Simulation summary

Formula, Symmetry, Case, Method, Remark, Result
lanthanum nickel copper silicide LaNiCuSi2, P4/nmm, "(1 0 0) surface, film thickness 8.2 Å", r2SCAN meta-GGA, -, average distance from each atom to its closest neighbor 2.492 Å; film thickness measured between the outermost atomic centers 6.209 Å; shortest interatomic distance 2.292 Å
AlSc3Se4Te2, C2, -, rVV10, doubtful, electron band mass 0.41 m₀
tantalum phosphide (TaP), I41md, "N-for-P substitution, on 1 of 18 sublattice sites", DFT (PBEsol), -, energy of substitution 1.2 eV
copper(III) oxide (Cu2O3), Cmmm, -, DFT (PBEsol), -, D(E) averaged from about 0.4 eV below to about 0.4 eV above E_F 0.644 states/eV per atom; spin polarisation near the Fermi level -2.59 %; largest atomic spin magnetic moment 0.180 μB
ordered Mg0.4Cd0.4Hg0.2Te, Imm2, "(1 0 0) surface, film thickness 4.6 Å", MS0, -, VBM depth below vacuum 5.7 eV
PtTiSe2Te2, Cm, -, optB88-vdW, -, calculated E_g 0.0 eV
potassium sodium niobium selenide K2NaNbSe4, I-42m, "(1 0 0) surface, film thickness 15.9 Å", HSE06 hybrid DFT, "doubtful: the cells may differ in a second way, such as a distortion that only some of them made, so their differences needn't come from the stated change", calculated E_g 2.5 eV
intermetallic Mo2Al, P-3m1, "(10-11) surface, film thickness 11.0 Å", r2SCAN meta-GGA, -, D(E) averaged from about 0.2 eV below to about 0.2 eV above E_F 0.535 states/eV per atom